Calculated properties

orthorhombic Ag$_{3}$CuAl$_{8}$ (C222); PBE+D3(BJ) (remark: doubtful); density of states within about 0.4 eV of the Fermi level: 0.295 states/eV per atom
trigonal CuNiSe$_{2}$ (P3m1); DFT (LDA); density of states within about 0.4 eV of the Fermi level: 0.564 states/eV per atom